With r2SCAN, we obtain for La4In2C [I41/amd] a unscreened plasma energy of free electrons of 2.36 eV, a least unscreened plasma energy over polarisations of 1.68 eV, a lowest plasmon of 11.18 eV, a plasmonic quality −ε1/ε2 at 633 nm of 0.15, a sunlight absorbed by an opaque piece of 44 % and a daylight through a 10 nm film of 25 %.

Calculations on F5 Na1 Pu1 [P-1] with r2SCAN+U yield a volume of 14.0 Å³/atom.

Calculations on Cs3 N11 P6 [P4_132] with r2SCAN yield an electron density of states mass of 1.9 m_e, an effective density of conduction states at 300 K of 6.7e+19 per cm³, a distance to the next conduction band of 0.00 eV, a hole mass of 2.0 m_e, a hole density of states mass of 1.7 m_e and an effective density of valence states at 300 K of 5.7e+19 per cm³.

Calculations on Hf2 P1 Sc1 [Cmcm] with r2SCAN yield a sizes of spin moments (with spin-orbit coupling, Sc) of 0.18 μB and a net spin moment (with spin-orbit coupling) of 0.76 μB per formula unit.

With r2SCAN+rVV10, we obtain for Ca1 Cl6 Ir1 [C2/m] an energy above hull of 62 meV/atom, a cohesive energy of 3.61 eV/atom, a density of 3.29 g/cm³, a formation energy with spin-orbit coupling of -1.420 eV/atom and a cohesive energy with spin-orbit coupling of 3.51 eV/atom.

With r2SCAN, we obtain for Mg2 Pd3 Zr1 [P4/mmm] a net magnetic moment of 0.00 μB/atom.

With r2SCAN, we obtain for In1 Zn1 [Pm-3m] a states at the Fermi level per eV per atom of its element (Zn 3d) of 0.008, a states at the Fermi level per eV per atom of its element (In 5s) of 0.13 and a states at the Fermi level per eV per atom of its element (In 5p) of 0.38.

Calculations on Cl6 K1 Li1 Tc1 [P-31c] with r2SCAN+rVV10 yield a largest spin moment within a sphere of 2.07 μB.

With r2SCAN+U, we obtain for Ca4 Cr1 Fe3 O10 [P2_1/c] a distance to the next valence band of its spin of 0.40 eV.

Calculations on Ca7 Ge2 N2 Sn1 [Cmmm] with r2SCAN yield an absorption of a small sphere in water (400 to 700 nm) of 13 μm²/μm³ and an absorption of a small sphere in water (700 to 1350 nm) of 3.9 μm²/μm³.

Calculations on Bi1 F6 Li1 Zn1 [P-31c] with r2SCAN shifted to the HSE06 gap with spin–orbit coupling yield an onset of direct absorption at 1 per μm of 5.22 eV, a calculated onset above band gap of 0.06 eV, an onset of direct absorption at 10 per μm of 5.43 eV, a direct absorption at 589 nm of 0.00 per μm and an efficiency of an ideal solar cell 0.5 μm thick by direct absorption of 0.0 %.

Calculations on Ag3 Pd1 Ti8 [P4/mmm] with r2SCAN (remark: metallic, and in good metals electrons carry most of the heat) yield a bulk over shear modulus of 2.44, a longitudinal sound speed of 5.41 km/s, a transverse sound speed of 2.78 km/s, a mean sound speed of 3.12 km/s, a Debye temperature of 362 K and a minimum lattice thermal conductivity of 0.93 W/(m K).